First-principles data

| crystal | space group | case | theory | remark | ¹⁷O quadrupolar coupling constant C_Q [MHz] | spin density integrated over the atom's Voronoi cell [electrons] |
|---|---|---|---|---|---|---|
| alpha-quartz silica | P3_221, no. 154 | silicon–oxygen divacancy (VSi–VO), charge +1, spin 1/2, about C1 symmetry, nucleus: O with 1 O at 1.32 Å and 1 Si at 1.90 Å, part of the defect and with the most spin | r2SCAN on HSE06 geometries | this charge is never the stable one | -14.0 | 0.476 |